Simulation summary

formula; space group; system; functional; remark; result
α-cristobalite SiO2(101) with 4.9 single silanols per nm²; -; "etch step (*CH2)(*O)2SiF + CH3F(g) → (*CH2)(*O)SiF2 + *OCH3 (CH3F breaking the Si-O back bond; CH2 in place of one of the site's O neighbours), 1.63 nm² cell"; r2SCAN+rVV10; charges from the smooth valence density; "transition-state Bader charge q of the reacting oxygen atom -1.50 e; transition-state Bader charge q of the reacting silicon atom 3.17 e; transition-state Bader charge q of the reacting carbon atom -0.02 e; transition-state Bader charge q of the reacting fluorine atom -0.79 e"
an O vacancy in amorphous InGaZnO4 (cooled at 270 K/ps); -; mean over sites; HSE06 (relaxed in HSE06); "a learned potential made the glass; not checked against measurements; the RPA puts such levels lower in energy; some of its traps are shallow in r2SCAN, and may ionise in a larger cell"; position of the +2/0 charge-state transition below the conduction band bottom, once each charge state has taken any downhill hop -0.11 eV
Ta; Im-3m; Br trapped at a vacancy, Br next to 11 Ta; RPBE on rescaled r2SCAN geometries; not checked against measurements; "ZPE-uncorrected E_bind(Br_i–vacancy) with attraction taken as positive 4.74 eV; trapping energy of interstitial bromine at the vacancy (positive if trapping is favourable, including r2SCAN zero-point energy) 4.77 eV"
antipolar Pbca HfO2 co-doped with 3.12% Sc on the cation sublattice and 1.56% H on the anion sublattice; -; fully relaxed Hf31ScO63H supercell, one special quasi-random structure; HSE06 on r2SCAN+rVV10 geometries; not checked against measurements; "offset of the highest occupied level from that of the polar Pca2_1 phase, aligned at the anions -0.08 eV; anion-aligned conduction band edge, with the polar Pca21 phase's conduction band edge as zero -0.15 eV"
NiCp(NO) adsorbed on Al/Ni-terminated NiAl(110) precovered with 2.1 CH3CH(CH2)CH3 per nm²; -; lateral cell area: 0.94 nm²; r2SCAN+rVV10//rev-vdW-DF2; the same calculation in rev-vdW-DF2 missed its lab check on clean surfaces; "ΔE_ads (negative for stable adsorption) -2.82 eV; E_ads − E_ads(clean surface), positive if weaker -0.32 eV"
amorphous mixed oxide of indium, gallium and zinc in the atomic proportions 5:1:6; -; "O atom (bonded to 3 In and 1 Zn; 3.51 Å from the defect) at an O vacancy (charge +2; the missing O was bonded to 4 Zn; nearest metals Zn at 2.0 Å, Zn at 2.1 Å, Zn at 2.1 Å, Zn at 2.3 Å and Ga at 3.3 Å)"; HSE06 on r2SCAN geometries; "such values missed their lab check; a learned potential made the glass; the sign means little, as η is near 1"; nuclear quadrupole coupling constant C_Q of ¹⁷O 2.58 MHz
zinc blende GaN with Be on 25% of the cation sites and Si on 25% of the cation sites; -; stress-free, one quasi-random Ga24Be12Si12N48 cell; r2SCAN+rVV10; -; "effective coordination number of gallium 3.9; average bond distance of Ga to its bonded neighbors 1.925 Å; effective coordination number of silicon 3.9; average bond distance of Si to its bonded neighbors 1.758 Å; effective coordination number of beryllium 3.7; average bond distance of Be to its bonded neighbors 1.775 Å"
aqueous cleavage of the Si-Ge bond of SiH2-Ge on an edge of a ten-atom cage cut from silicon and capped with H, as on a (100) face, with Si elsewhere (a cluster model of SiGe) by HF; -; plus 3 explicit H2O, etchant conc. 1 M, proceeding associatively; ωB97M-V/SMD//B3LYP-D4; "this method missed its lab check; no saddle was found, so a constrained structure stands in for it"; TS2 electronic energy (Si-Ge bond breaks, vs. free reactants) 44.7 kJ mol⁻¹
Ta4N3; #139; H_i diffusion, without tunneling correction, fastest direction, parallel to the (001) plane; PBEsol + harmonic transition-state theory on rescaled r2SCAN geometries and vibrations; not checked against measurements; "log₁₀[D(100 °C)/(m² s⁻¹)] -49.8; log₁₀[D(400 °C)/(m² s⁻¹)] -30.0; log₁₀[D(800 °C)/(m² s⁻¹)] -20.9; diffusion activation energy Q (from the slope of the Arrhenius plot at 400 °C) 3.28 eV; base-10 logarithm of the Arrhenius prefactor for diffusion in m²/s at 400 °C -5.5"
BiSbTe3; #10; vanadium-on-bismuth substitution, ordered alloy; r2SCAN+rVV10; -; "net atomic charge of V from Bader analysis, defect charge state 0 1.17 e; net atomic charge of V from Bader analysis, defect charge state -1 1.07 e"
HfO2 (monoclinic, P21/c) with an S anion-site fraction of 6.25%; -; σ = 0, Hf32O60S4 supercell; r2SCAN+rVV10; -; "mean Bader charge on Hf atoms 2.69 e; mean Bader charge on O atoms -1.36 e; mean Bader charge on S atoms -1.17 e"
Re; #194; freestanding (10-10) thin film (t = 1.91 nm), 16 atomic planes, both surfaces ending in Re 0.80 Å above the adjacent plane as cut; RPBE on rescaled r2SCAN geometries; not checked against measurements; "formation energy per atom relative to the parent bulk crystal at 0 K 0.265 eV atom⁻¹; surface excess energy based on nominal area at 0 K 2.71 J/m²"